Computed values

At the r2SCAN+rVV10 level, Na₃Cu₂₆ (P4/mmm) shows a mean atomic volume of 13.9 Å^3/atom.
At the DFT (r2SCAN) level, Fe₂GaB (P-6m2) (elements: metals) shows a lowest antisite pair formation energy of 1.10 eV.
At the hybrid DFT (HSE06) level, Sb2SiO5 (Cmc21) shows a calculated VBM–CBM gap of 4.47 eV.
According to DFT (r2SCAN), SrHf₇N₈ (Fm-3m) has a γ (most stable face and termination) of 0.79 J m⁻².
According to r2SCAN+rVV10, La24MnPdCu22Bi32 (I-4) has an E_form of -0.78 eV atom⁻¹.
At the r2SCAN, averaged at 300 K, over all directions level, LaBiAl2O6 (Cmc21) shows a mean hole effective mass mh* of 1.62 m_0.
At the DFT (r2SCAN) level, Nd₆ThSe₈ (Fm-3m) (remark: 4f moments left out) shows a net spin moment of 0.00 μB/atom.
According to DFT (r2SCAN), the Cs₂TaVN₄(110) surface (F-43m) has a surface energy per unit area of 1.29 J m⁻².
At the evGW0 level, Cs₃ICl₂ (P4/mmm) shows a calculated VBM–CBM gap of 6.72 eV.
According to DFT (r2SCAN), Nd3GdAl4O12 (Pm) (remark: 4f moments left out; the magnetic order is undecided) has a net spin moment of 0.35 μB/atom.
At the DFT (r2SCAN) level, the RbBa₇Sc₄Nb₄O₂₄(010) surface (Cm) (remark: perhaps lowered by a distortion) shows a surface energy per unit area of 1.32 J m⁻².
At the hybrid DFT (HSE06) level, ZnBeTe₂ (P-4m2) shows a calculated VBM–CBM gap of 2.46 eV.
According to DFT (r2SCAN), Re₃RuC₂ (Pmn2₁) has a mean atomic volume of 11.4 Å^3/atom.
At the hybrid DFT (HSE06) level, SnS2 (Pnma) shows a calculated direct band gap of 1.70 eV and a calculated E_gap with SO coupling of 1.63 eV. Experimentally, SnS2 (CdI2 type, P-3m1) has a smallest direct gap of 2.88 eV (single crystal, forbidden direct transitions, optical absorption). Experimentally, SnS2 (P-3m1) has a band gap of 2.2 eV (298 K, direct).
According to hybrid DFT (HSE06), BaSrZr2O6 (Pmc21) has a calculated VBM–CBM gap of 5.01 eV.
According to DFT (r2SCAN), CaBe₃O₄ (Ama2) has an E_form of -2.97 eV atom⁻¹.
According to DFT (r2SCAN), Zr₃ZnC (Cmcm) has a mean atomic volume of 17.8 Å^3/atom.
At the DFT (r2SCAN) level, ordered SiTe₁.₅Se₀.₅ (I-4) shows a net spin moment of 0.00 μB/atom.
According to DFT (r2SCAN), SrCa₂AlO₄F (I4/mcm) has a net spin moment of 0.00 μB/atom.
At the DFT (r2SCAN) level, Zr₅Se₄ (I4/m) shows a crystal density of 6.40 g cm⁻³, an energy relative to competing phases of 108 meV/atom, a cohesive energy of the solid of 5.56 eV atom⁻¹ and a density of states at the Fermi energy of 0.64 per eV per atom.
According to r2SCANh, Sr5CaCu12Si6Se24 (C2) has a net spin moment of 0.00 μB/atom.
According to RPA, on RPBE's structures, the NiSi₂(111) surface (Fm-3m) has a CO adsorption energy (RPA) of 0.32 eV.
At the DFT (r2SCAN) level, Mo₁₇FeSi₃₆ (P4/mmm) shows a mean atomic volume of 13.3 Å^3/atom.
According to r2SCAN+rVV10, K₂ZnSe₂ (Ibam) has a net spin moment of 0.00 μB/atom.
At the DFT (r2SCAN) level, Pd₃Au₇ (C2/m) shows a mean atomic volume of 16.7 Å^3/atom.
At the hybrid DFT (HSE06) level, BiIrS (P2₁3) shows a calculated direct band gap of 1.77 eV and a calculated E_gap with SO coupling of 1.23 eV.
At the DFT (r2SCAN) level, the HfCuSi(112) surface (Pnma) shows a workfunction of 4.32 eV.
At the DFT (r2SCAN) level, Sr3ONF (Imm2) shows a shear modulus of 47 GPa and an elastic modulus of 117 GPa.
According to DFT (r2SCAN), Ca₂Ta₈C₉ (R-3m) has a crystal density of 11.38 g cm⁻³, an energy relative to competing phases of 54 meV/atom, a cohesive energy of the solid of 7.73 eV atom⁻¹ and a density of states at the Fermi energy of 0.31 per eV per atom.
At the hybrid DFT (HSE06) level, HfTi3O8 (Cm) shows a calculated direct band gap of 4.63 eV.
According to r2SCAN+rVV10, Sr₃MgCdAs₂Se₂ (P6₃mc) has a calculated VBM–CBM gap of 1.62 eV.
According to DFT (r2SCAN), the Li₃BiZn₂O₆(10-1) surface (C2/m) has a surface energy per unit area of 0.82 J m⁻².